DFT results

transition-state theory on optB88-vdW//r2SCAN+rVV10 (no better than guessing on published processes) gives the initial uptake of tetrakis(tert-butoxo)hafnium with no inhibitor on bare copper (111) vs. bare amorphous Al2O3 (partial pressure of the precursor: 10 Pa) (remark: r2SCAN+rVV10 missed its lab check on sticking probabilities; first steps on ideal surfaces, not a film's selectivity; one patch of a glass that a learned potential made; this approach missed its lab check on selectivity; uptake on bare Al2O3 may be too high) a log10 of the uptake rate on Cu(111) over that on bare Al2O3 at 150 °C of -0.5.